First-principles data

According to DFT-r2SCAN, hexagonal Nb₄SnSiC₂ [No. 187] has a tin electric field gradient (Vzz) of -25.2 ×10²¹ V/m², a tin electric field gradient (EFG) asymmetry parameter of 0.00, a silicon electric field gradient (Vzz) of -4.96 ×10²¹ V/m², a silicon electric field gradient (EFG) asymmetry parameter of 0.00 and a carbon electric field gradient (Vzz) of 0.02 ×10²¹ V/m².